Calculated properties

hydroxylated monoclinic ZrO2(-111), with 4.5 bridging OH per nm², N atom (bonded to 2 C and Ti, and to Zr of the surface; N-C 1.47 Å, N-Ti 2.00 Å, N-surface Zr 2.44 Å) of intact adsorbed Ti(NMe2)4, coverage 0.75 per nm² by r2SCAN ΔSCF on r2SCAN+rVV10 geometries (remark: not checked against measurements; a bond of the surface opens) => N 1s binding energy shift relative to N bonded to 2 C and Ti in gas-phase TDMAT 0.05 eV, initial-state part of the N 1s shift (relative to N bonded to 2 C and Ti in gaseous Ti(NMe2)4) 1.22 eV, final-state (screening) part of the N 1s shift (relative to N bonded to 2 C and Ti in gaseous Ti(NMe2)4) -1.17 eV
amorphous Al2O3 with 7.2 F per nm², N atom (bonded to 2 C and Si, and to Al of the surface; N-C 1.50 Å, N-Si 1.82 Å, N-surface Al 2.10 Å) of intact adsorbed SiMe2(NMe2)2, coverage 0.90 per nm² by HSE06 ΔSCF on r2SCAN+rVV10 geometries (remark: not checked against measurements; one small patch, and a learned potential made the glass; the surface is metastable, as it has a lower form) => N 1s BE shift referenced to N attached to 2 C and one Si in BDMADMS vapor 3.03 eV
β-Si₃N₄ [P6₃/m], Hf(Si)–Oᵢ center, charge 0, atom: N with 1 O at 1.49 Å, 2 Si at 1.76 Å and 1 Hf at 2.15 Å, 1.5 Å from the defect by HSE06 ΔSCF on r2SCAN geometries (remark: such values missed their lab check) => nitrogen 1s core-electron binding energy minus its value at the same site in the defect-free lattice 1.98 eV, N 1s XPS chemical shift vs. the mean of all nitrogen sites in the defect-free crystal 2.08 eV
Al2O3 on Al0.25Ga0.75N(0001), N atom (bonded to 2 Al at 1.90 to 1.91 Å and 2 Ga at 1.95 to 1.97 Å; 3.2 Å from the defect's centre; 4.1 Å into the Al0.25Ga0.75N from the interface at the Ga face (0001) of Al0.25Ga0.75N) at an N vacancy (charge +1; 4.0 Å into the Al0.25Ga0.75N from the interface at the Ga face (0001) of Al0.25Ga0.75N) in a stack by PBEsol ΔSCF on HSE06 geometries (remark: atoms' shifts narrowly missed their lab check; one small model of the interface; the glass has partly ordered) => N 1s CLS vs. the same atom with the defect absent 0.32 eV, initial-state part of the defect-induced N 1s BE shift (same atom, with vs. without the defect) 0.44 eV, N 1s ΔBE, final-state part (with defect minus without, same atom) -0.12 eV
Si3N4 on the polar faces of GaN, N atom (bonded to 3 Si at 1.79 to 1.82 Å; 2.4 Å from the defect's centre; 5.0 Å into the amorphous Si3N4 from the interface at the Ga face (0001) of GaN) at an N vacancy (charge -1; 3.7 Å into the amorphous Si3N4 from the interface at the Ga face (0001) of GaN) in a stack by HSE06 ΔSCF (remark: atoms' shifts narrowly missed their lab check; one small model of the interface; includes a wider rearrangement of the stack; atoms move off their sites; a lower structure may be missing; includes this model's interface dipole) => N 1s CLS vs. the mean BE in the defect-free GaN interior -0.20 eV
bare wurtzite ZnO(10-10), N atom (in C6H18N3Zr; bonded to 2 C and Zr, and to Zn of the surface; one of 2 alike) of the adsorbed product of the step Zr(NMe2)4 → Zr(NMe2)3* + NMe2*, coverage 0.75 per nm² by PBEsol ΔSCF on r2SCAN+rVV10 geometries (remark: not checked against measurements; the product may have lower forms) => ΔE_b(N 1s) vs. gas-phase Zr[N(CH3)2]4 (N bonded to 2 C and Zr) 0.85 eV
coherent epitaxial film of Al₀.₂₅Ga₀.₇₅N on the (0001) surface of GaN, N atom (bonded to 1 H at 1.00 Å and 3 Ga at 1.95 Å; bonded to the added H; 6.4 Å into the GaN from the interface at the N face (000-1) of GaN) at interstitial H (charge +1; 5.4 Å into the GaN from the interface at the N face (000-1) of GaN) in a stack by PBEsol ΔSCF on HSE06 geometries (remark: atoms' shifts narrowly missed their lab check; one small model of the interface; the alloy is an ordered stand-in) => N 1s CLS vs. the same atom with the defect absent 1.09 eV, N 1s ΔBE, final-state part (with defect minus without, same atom) 0.38 eV
monoclinic HfO₂ [P2₁/c], Sn(Hf)–Nᵢ center, charge +1, atom: N with 2 O at 1.46 to 1.52 Å and 2 Hf at 2.15 to 2.43 Å, part of the defect by r2SCAN ΔSCF (remark: such values missed their lab check) => N 1s core-level shift with respect to N_O in the -1 charge state 5.54 eV, initial-state term of ΔE_B(N 1s) (reference: N on the O site, defect charge -1) 4.96 eV, core-hole screening contribution to the N 1s binding-energy shift with respect to substitutional N_O with charge -1 0.58 eV
bixbyite In2O3 [Ia-3], Hf on In's site next to N on O's site, charge 0, on the In site with 6 O at 2.13 to 2.23 Å, atom: N with 1 Hf at 2.07 Å and 3 In at 2.13 to 2.20 Å, part of the defect by PBEsol ΔSCF on r2SCAN geometries (remark: such values missed their lab check) => N 1s core-level shift with respect to N_O in the -1 charge state 0.36 eV
clean (100) surface of copper, N atom (in H3N2; bonded to 2 H and N, and to Cu of the surface) of the adsorbed product of the step N2H4 → NHNH2* + H* (N2H4 dissociates at a bond to H), 0.99 nm⁻² coverage by r2SCAN ΔSCF on r2SCAN+rVV10 geometries (remark: not checked against measurements; the product may have lower forms) => N 1s CLS (reference: N bonded to 2 H and N in N₂H₄ gas, adsorbate-free surface WF added) -1.01 eV, initial-state contribution to the N 1s core-level shift relative to N bonded to 2 H and N in gas-phase N₂H₄ (work function of the adsorbate-free surface added) 2.47 eV, N 1s binding-energy shift due to final-state screening (relative to N with bonds to 2 H and N in N₂H₄ vapour, after adding the adsorbate-free surface's work function) -3.48 eV
Si(100)-(2×1), with one NH2 and one H on each dimer, and every NH2 on the same side of the row, N atom (in N2, which has no bond to the surface; bonded to N; one of 2 alike) of reacted N2O (split into N2 (with no bond to the surface) and O (on Si)), coverage 0.85 per nm² by PBEsol ΔSCF on r2SCAN+rVV10 geometries (remark: not checked against measurements; other products may be lower; less sure, as electrons probably drifted into a level that the hole pulls down; a charge-transfer final state, so the main line may lie higher) => N 1s core-electron binding energy shift (ΔCEBE) relative to N bound to N in an isolated N₂O molecule -3.10 eV
(001)-oriented anatase TiO₂ after surface hydroxylation (4.7 × 10¹⁴ terminal OH groups/cm²), N atom (in C11H24N3Zr; bonded to 2 C and Zr; N-C 1.44 to 1.45 Å, N-Zr 2.02 Å) of reacted ZrCp(NMe2)3 (turned into C11H24N3Zr (with H from the slab, on O)), 0.78 nm⁻² coverage by r2SCAN ΔSCF on r2SCAN+rVV10 geometries (remark: not checked against measurements; the real surface's full reconstruction is left out; other products may be lower) => nitrogen 1s core-level binding-energy shift relative to gas-phase CpZr(NMe2)3 N bonded to 2 C and Zr, averaged over 3 atoms 0.05 eV, initial-state part of the N 1s shift (relative to N bonded to 2 C and Zr in gaseous ZrCp(NMe2)3, a mean over 3 such atoms) 1.10 eV, final-state (screening) part of the N 1s shift (relative to N bonded to 2 C and Zr in gaseous ZrCp(NMe2)3, a mean over 3 such atoms) -1.05 eV
clean (110) surface of tungsten, N atom (bonded to 2 C and Hf, and to W of the surface; one of 3 alike) of intact adsorbed Hf(NEtMe)4, 0.67 nm⁻² coverage by r2SCAN ΔSCF on r2SCAN+rVV10 geometries (remark: not checked against measurements) => core-level N 1s binding-energy shift (relative to N bonded to 2 C and Hf in gaseous Hf(NEtMe)4, after adding the adsorbate-free surface's work function) 0.80 eV, initial-state part of the N 1s shift (relative to N bonded to 2 C and Hf in gaseous Hf(NEtMe)4, after adding the adsorbate-free surface's work function) 2.86 eV, final-state (screening) part of the N 1s shift (relative to N bonded to 2 C and Hf in gaseous Hf(NEtMe)4, after adding the adsorbate-free surface's work function) -2.06 eV
Si₃N₄/Si(111) interface, N atom (bonded to 3 Si at 1.72 to 1.84 Å; 5.0 Å from the defect's centre; 2.9 Å into the amorphous Si3N4 from the other interface) at an N vacancy (charge +1; 4.2 Å into the amorphous Si3N4 from the interface) in a stack by r2SCAN ΔSCF on HSE06 geometries (remark: atoms' shifts narrowly missed their lab check; one small model of the interface; atoms move off their sites) => N 1s CLS vs. mean BE inside defect-free a-Si₃N₄ 1.34 eV